First-principles data

gas-phase reaction AuMe(py) → AuMe + pyridine, py: pyridine by a collision-limit estimate on ωB97M-V//PBE0-D3(BJ) (remark: not checked against measurements) → log₁₀ of the upper-bound high-pressure-limit rate coefficient in s⁻¹ at 200 °C 3.0, log₁₀ of the upper-bound high-pressure-limit rate coefficient in s⁻¹ at 300 °C 5.5, log₁₀ of the upper-bound high-pressure-limit rate coefficient in s⁻¹ at 400 °C 7.3
V_O defect in the interface region of a-HfO₂ on a-In₃GaZn₂O₈, distance to interface 2 = 5.5 Å, in a-In₃GaZn₂O₈, nearest neighbors 1 × Ga, 1 × In, 1 × Zn by HSE06 (remark: one site in one model; one charge is only metastable; the glass itself may hold the carrier; a nearby site is lower; a lower state of another sort isn't counted; not converged with the cell's size; a lower structure may be missing; this method missed its lab check; includes rebonding) → offset ΔQ of the potential energy minima in the configuration coordinate diagram, +2/0 17.7 amu^½ Å